Relaxed structures from a DFT study of the aqueous cleavage of the Si-N bond of SiF2-NH in the ring SiF2NH(SiH2NH) (a cluster model of silicon nitride) by OH⁻; 3 further explicit waters

They can include metastable forms and fragments. Learned potentials proposed many of the starting structures.

The reactants' complex (2 F, 11 H, 2 N, 4 O and 2 Si atoms, charge -1, singlet), relaxed in B3LYP-D4 in a continuum of water:
21
pbc="F F F"
F 0.015 1.584 -2.068
Si -0.568 0.1 -1.882
F -2.148 0.389 -1.856
N 0.056 -0.838 -0.611
Si 0.595 -2.088 -1.72
N -0.014 -1.053 -2.995
O -1.527 2.317 0.88
O 2.337 0.783 0.656
O 0.448 1.467 2.359
O -0.534 -0.923 2.282
H -0.205 -0.904 0.383
H -0.097 -3.387 -1.567
H 2.058 -2.309 -1.753
H 0.089 -1.073 -4.004
H -2.147 1.574 0.871
H 1.681 1.093 1.358
H 1.787 0.207 0.094
H -0.771 2.015 1.486
H 0.595 1.877 3.223
H -1.481 -0.854 2.47
H -0.169 0.025 2.394

The products' complex (2 F, 11 H, 2 N, 4 O and 2 Si atoms, charge -1, singlet), relaxed in B3LYP-D4 in a continuum of water:
21
pbc="F F F"
F 1.318 0.69 -1.358
Si 0.249 -0.67 -1.583
F -0.782 -2.033 -1.8
N -0.984 0.202 -0.73
Si -0.839 1.76 -0.022
N 0.377 1.879 1.231
O 1.189 -0.727 1.925
O -1.325 -1.836 2.214
O 0.429 -0.568 -3.254
O 1.373 -1.618 -0.737
H -1.867 -0.283 -0.584
H -0.589 2.803 -1.05
H -2.135 2.049 0.648
H 1.285 2.242 0.939
H 0.902 0.21 1.741
H -0.418 -1.448 2.138
H 0.087 2.381 2.072
H 1.01 0.158 -3.521
H 1.11 -2.549 -0.693
H 1.374 -1.083 1.028
H -1.764 -1.557 1.397

An intermediate (2 F, 11 H, 2 N, 4 O and 2 Si atoms, charge -1, singlet), relaxed in B3LYP-D4 in a continuum of water:
21
pbc="F F F"
F -2.659 -1.609 1.291
Si -1.308 -1.382 0.347
F -1.598 -2.905 -0.378
N -1.331 -0.561 -1.217
Si -1.446 1.057 -0.618
N -1.113 0.409 0.949
O 0.082 -1.984 1.066
O 1.437 0.535 1.754
O 2.825 1.118 -0.502
O 1.49 -0.721 -2.146
H -1.609 -0.974 -2.103
H -2.771 1.716 -0.782
H -0.425 1.992 -1.162
H -1.639 0.715 1.767
H 0.618 -1.309 1.515
H 1.522 1.049 2.571
H 0.459 0.614 1.469
H 2.35 0.977 0.358
H 2.59 2.019 -0.77
H 0.564 -0.691 -1.823
H 1.963 -0.064 -1.587

An intermediate (2 F, 11 H, 2 N, 4 O and 2 Si atoms, charge -1, singlet), relaxed in B3LYP-D4 in a continuum of water:
21
pbc="F F F"
F 1.039 0.002 -2.295
Si 0.222 -0.854 -1.145
F 1.336 -1.197 0.025
N 0.213 -2.443 -1.973
Si -1.467 -2.7 -1.788
N -1.485 -1.152 -1.01
O 0.983 2.34 2.764
O -0.95 0.851 2.104
O 2 2.223 0.446
O -0.041 0.814 -0.314
H 0.981 -3.035 -2.264
H -2.285 -2.786 -3.03
H -1.885 -3.848 -0.935
H -2.226 -0.549 -0.671
H 1.548 1.922 3.429
H -1.768 1.352 2.235
H -0.17 1.469 2.447
H 1.636 2.307 1.426
H 2.032 3.125 0.094
H -0.503 0.787 0.595
H 0.79 1.375 -0.141
